First-principles data

Q: What does optB88-vdW give for Si-site Bi (next to 4 Si and 4 Zr) in zirconium disilicide (C2/c, monoclinic) (1 of 20 replaced)?
A: The N(E) within ~0.4 eV of EF is 0.328 states/eV per atom.

Task: estimate the r2SCAN+SOC result for the (101) surface of CaIr2Zn4 (I4/mmm) (4.1 Å film).
Answer: workfunction 4.57 eV

Task: estimate the HSE06 result for the (100) facet of BaIrPtGa2 intermetallic (P4/nmm, tetragonal) (slab thickness = 10.9 Å).
Answer: workfunction 3.37 eV

Q: What does HSE06 give for a neutral Pd vacancy (8-fold site) in LaPd2Al4Si (P4/nmm) (32-atom cell, from the pure elements) (remark: doubtful: it includes the strain energy of another functional's geometry)?
A: The energy of formation is 3.44 eV.